Computed values

NH₂(ads) → NH(ads) + H(ads) on the Ir(211) surface by RPBE//rev-vdW-DF2 → Ea from the adsorbed reactant 1.51 eV
the reaction HCN* → CH* + N* on Al-terminated Al3Ta(110) by rev-vdW-DF2 (remark: this method missed its lab check) → Ea from the adsorbed reactant 0.61 eV, ETS − E(gas-phase reactant) -0.72 eV
Al(CH₃)₃Cl(ads) → Al(CH₃)₃(ads) + Cl(ads) on the W(110) surface by rev-vdW-DF2 (remark: this method missed its lab check; a bond is so stretched that an adsorbate may be little more than its pieces; the barrier may be far too high, as the path may not begin at the reactant's lowest pose; further bonds break past the saddle) → Ea from the adsorbed reactant 1.44 eV
the reaction Al(Me-amd)I* → Al(Me-amd)* + I* on Al-terminated θ-CuAl2(001), Me-amd: N,N'-dimethylacetamidinate by rev-vdW-DF2 (remark: this method missed its lab check) → Ea from the adsorbed reactant 0.46 eV
the reaction AlHBr* → AlH* + Br* on Al-terminated γ-TiAl(110) by r2SCAN+rVV10//rev-vdW-DF2 (remark: the same calculation in rev-vdW-DF2 missed its lab check; the slab's lower magnetic state isn't used) → Ea from the adsorbed reactant 0.27 eV
Cu(C₂H₄)(ads) → Cu(ads) + C₂H₄(ads) on Cu(111) by r2SCAN+rVV10//rev-vdW-DF2 (remark: the same calculation in rev-vdW-DF2 missed its lab check) → Ea from the adsorbed reactant 0.92 eV
Ti(NH)I* dissociation to TiNI* + H* on the TiN(100) surface exposing both N and Ti by RPBE//rev-vdW-DF2 (remark: the barrier may be too low, as DFT didn't follow the whole path) → Ea from the adsorbed reactant 0.97 eV
splitting of CH₃NH₂* into CH₃* + NH₂* on the mixed hafnium/nitrogen-terminated HfN(100) surface by rev-vdW-DF2 (remark: this method missed its lab check; the program warned about an electronic state) → Ea from the adsorbed reactant 1.52 eV, ETS − E(gas-phase reactant) 0.31 eV
the reaction RuCl(CO)2* → RuCl(CO)* + CO* on Ru(0001) by rev-vdW-DF2 (remark: this method missed its lab check) → Ea from the adsorbed reactant 0.11 eV
Si transfer from adsorbed SiCH₂CHCH₂ to the Co/Si-terminated CoSi(100) surface to give CH₂CHCH₂* and Si* by r2SCAN+rVV10//rev-vdW-DF2 (remark: the same calculation in rev-vdW-DF2 missed its lab check; the slab's lower magnetic state isn't used) → Ea from the adsorbed reactant 0.77 eV
scission of SiH₂I₂* into SiH₂I* and I* on Si-terminated MnP-type RhSi(011) (cell axes ordered b < a < c) by RPBE//rev-vdW-DF2 (remark: it probably has a faster way to split; the reactant is unbound in this method, so this means little) → Ea from the adsorbed reactant 0.63 eV
dissociation of adsorbed Mo(NH₂)F₂ into adsorbed Mo(NH)F₂ and H on Mo/N-terminated β-Mo₂N(001) by RPBE//rev-vdW-DF2 → Ea from the adsorbed reactant 1.14 eV